Simulation summary

compound  symmetry  functional  theoretical energy gap [eV]
Cs2AcLaTeS3  Pm, monoclinic  HSE06  2.71
SrAg2Sn3  P6/mmm, hexagonal  BLYP  0.00